Computed values

[r2SCAN+rVV10] Tl2Cu2GeSe4 (Fmm2): total magnetic moment per atom = 0.0 Bohr magnetons per atom
[DFT (r2SCAN)] Lu3S4 (I4/mmm): total magnetic moment per atom = 0.0 Bohr magnetons per atom
[r2SCAN+rVV10] BaGaGe (P63/mmc): total magnetic moment per atom = 0.0 Bohr magnetons per atom
[r2SCAN+rVV10] thallium trifluoride (Pnma): total magnetic moment per atom = 0.0 Bohr magnetons per atom
[DFT (r2SCAN)] V3Ni12Al (P-6m2): total magnetic moment per atom = 0.1 Bohr magnetons per atom
[r2SCANh] MgSnP2 (I-42d): total magnetic moment per atom = 0.0 Bohr magnetons per atom
[DFT (r2SCAN)] MnP-type ruthenium monophosphide: total magnetic moment per atom = 0.0 Bohr magnetons per atom
[DFT (r2SCAN)] CaZnIn (Pnma): total magnetic moment per atom = 0.0 Bohr magnetons per atom
[hybrid DFT (HSE06)] BaYFe2O5 (Pmma): total magnetic moment per atom = 0.0 Bohr magnetons per atom
[DFT (r2SCAN)] FeTh5Se4 (C2/m): total magnetic moment per atom = 0.0 Bohr magnetons per atom
[DFT (r2SCAN)] BaCa26(O2)27 (I4/mmm): total magnetic moment per atom = 0.0 Bohr magnetons per atom
[DFT (r2SCAN)] MgCdSeS (P3m1): total magnetic moment per atom = 0.0 Bohr magnetons per atom
[DFT (r2SCAN)] Sr3IrZn3 (C2/m): total magnetic moment per atom = 0.0 Bohr magnetons per atom
[DFT (r2SCAN)] ZnGa4Sb4Te (R3m): total magnetic moment per atom = 0.0 Bohr magnetons per atom
[DFT (r2SCAN)] Ti3Co2Ga3 (P-4m2): total magnetic moment per atom = 0.1 Bohr magnetons per atom
[DFT (LDA)] Hf3Te4 (C2/m): total magnetic moment per atom = 0.0 Bohr magnetons per atom